First-principles data

HfTi3Mo4N4 [I4mm, no. 107] by MACE-MPA-0 (machine-learned potential) => speed of sound (shear waves, polycrystal) 3.436 km/s, θ_D from elastic constants 498.1 K
Mg2BeCd3Te6 [P3m1, no. 156] by DD-RSH-CAM => computed largest energy gap near the Fermi level 2.310 eV, computed energy gap between occupied and unoccupied states 2.310 eV
SnS2 [Fd-3m, no. 227] by HSE06@PBE => computed band gap E_g 2.0 eV; vs measured: SnS2 (2H, P-3m1): band gap = 2.2 eV (indirect)
La3Pt2CuIn3 [P-62m] by SevenNet-l3i5 (machine-learned potential) => formation energy from the elements -0.8 eV atom⁻¹
VO3 [C2/m, no. 12], substitutional phosphorus on the oxygen site (site 3 of 6), 8.33% P doping by BEEF-vdW => total spin moment per cell 3 μ_B, largest atomic spin magnetic moment 1.225 μ_B
Ga7As6Sb [Cm] by r²SCAN-L => computed energy gap between occupied and unoccupied states 0.000 eV
Pb2SnSeTe2 [P1, no. 1], neutral tin antisite on the tellurium site (site 1 of 4), 24-atom supercell, referenced to the pure elements by PBEsol => E_f 1.5 eV
Ir2PdGa3 [P4/mmm, no. 123], (110) facet, slab thickness = 10.3 Å by PET-OMat-S (machine-learned potential) => surface energy 1.2 J/m2
W4Mo5 [I4/mmm, no. 139], (110) facet, slab thickness = 6.7 Å by r²SCAN+SOC => work function 4.8 eV
ilmenite-type ZnGeO3 [R-3], Sc substituting for Zn, 1 in 8 by PET-OMAD-S (machine-learned potential) => ΔE_sub -4.3 eV
Sc3Al3SiN5 [Cm, no. 8], near configuration by HSE06 (remark: doubtful: it includes the strain energy of another functional's geometry) => pair binding energy (negative = bound) -5.566 eV
Sc2GaAlAs4 [Amm2, no. 38] by PBEsol (remark: doubtful) => static dielectric constant ε_0 14
Mn6Co5Pt [Immm, no. 71] by SevenNet-0 (machine-learned potential) => isotropic shear modulus μ (Hill approximation) 47.42 GPa, Hill-averaged Young's modulus 130.7 GPa, Poisson's ratio ν_H in the Hill approximation 0.378, isotropic aggregate V_P 5.254 km/s, speed of sound (shear waves, polycrystal) 2.325 km/s, θ_D from elastic constants 332.9 K
Pt2Si [I4/mmm, no. 139], substitutional rhenium on the platinum site, 1/16 substitution by PBEsol => electronic density of states near the Fermi level (within about 0.4 eV) 0.269 states/eV per atom
RbCrI3 [C2/m, no. 12], (100) facet, slab thickness = 20.4 Å by PBEsol => largest atomic spin magnetic moment 3.731 μ_B
Co4GaAl3 [Pmmm, no. 47], substitutional iron on the aluminum site (site 2 of 2), 1/12 substitution by r2SCAN (remark: doubtful) => ΔE_sub 0.6 eV
Ta2Sn2S7Se [P3m1, no. 156], substitutional phosphorus on the sulfur site (site 1 of 7), 1/28 substitution by rVV10 => electronic density of states near the Fermi level (within about 0.4 eV) 0.363 states/eV per atom
Hg2SeTe [Pmn21, no. 31], (010) facet, slab thickness = 9.0 Å by HSE06 => computed band gap E_g 1.2 eV
CaMgSbI [R-3m, no. 166] by rVV10 => average volume per atom 34 Å3/atom
Y2HfN3 [I4/mmm] by r²SCAN+SOC => formation energy from the elements -1.9 eV atom⁻¹
BaSr3S4 [P4/mmm, no. 123], (110) facet, slab thickness = 15.2 Å by HSE06 => electron affinity (EA) 1.7 eV
Ag2HgI4 [I-42m, no. 121], substitutional zinc on the mercury site, 1/8 substitution by SevenNet-0 (machine-learned potential) => ΔE_sub -0.9 eV
CdSnCl6 [R-3, no. 148] by BEEF-vdW => conduction-band effective mass 0.51 mₑ
AgSbHF5 [I4mm, no. 107] by r2SCAN => formation energy from the elements -1.8 eV atom⁻¹
Pd6ZnBi [P4/mmm, no. 123], neutral zinc antisite on the bismuth site, 32-atom supercell, referenced to the pure elements by r2SCAN => E_f 0.2 eV
Fe2Rh6B [Fm-3m], Al substituting for B, 1 in 4 by r2SCAN => electronic density of states near the Fermi level (within about 0.4 eV) 0.716 states/eV per atom, spin polarization near the Fermi level 9.96 %, total spin moment per cell 36.8 μ_B, largest atomic spin magnetic moment 3.589 μ_B
In7P2As2Sb3 [Cm, no. 8] by r2SCAN => cell parameter a 7.646 Å, cell length b 4.411 Å, unit-cell edge length c 25.46 Å
ScIrNiIn [F-43m], neutral Ni-on-Sc antisite, 32-atom cell by r2SCAN => mean outward relaxation of the nearest neighbours around the defect -0.127 Å, max. displacement of host atoms 0.147 Å
β-Al2TiO5 [Cmcm, no. 63], substitutional iridium on the aluminum site, 1/12 substitution by HSE06 => computed largest energy gap near the Fermi level 2.944 eV, computed energy gap between occupied and unoccupied states 2.944 eV
Ba2CuO3 [Immm, no. 71], substitutional sulfur on the oxygen site (next to 2 Cu), 1/15 substitution by HSE06 => electronic density of states near the Fermi level (within about 0.4 eV) 0.105 states/eV per atom
Si2GeSn [I212121, no. 24] by HSE06 => computed largest energy gap near the Fermi level 0.813 eV, computed energy gap between occupied and unoccupied states 0.813 eV
V2Al3, (100) film, about 9 Å thick ({310} on the underlying cubic axes), with Ga for the outermost Al by MS0 => electronic density of states near the Fermi level (within about 0.2 eV) 0.684 states/eV per atom